Calculations on neutral interstitial C (C_{i}) in CrSi (P4/nmm) (supercell size: 32 atoms) with HSE06 yield a density of states within about 0.4 eV of the Fermi level of 0.320 states/eV per atom.

With r2SCAN, we obtain for neutral interstitial B (B_{i}) in Zr5RhZn4 (P4/mmm) (supercell size: 40 atoms) a density of states within about 0.4 eV of the Fermi level of 0.488 states/eV per atom.